DFT results

Ti3TaN4 (Pm-3m) was studied in PBEsol + spin-orbit coupling, where its electron–phonon coupling constant λ equals 0.96, its proportion of the total e-ph coupling strength λ carried by the three lowest-lying branches equals 19 %, its superconducting transition temperature equals 17 K, its T_c^aniso equals 18 K, its superconducting transition temperature from the McMillan formula equals 18 K and its Allen–Dynes T_c equals 19 K.
Within r²SCAN+rVV10, KNdGeS4 (P2_1, #4) (temp. 600 K) is found to have a median heat-carrier speed in the most thermally conductive direction of 1.7 km/s and a median relaxation time τ of the heat carriers in the direction of maximum thermal conductivity of 3.4 ps.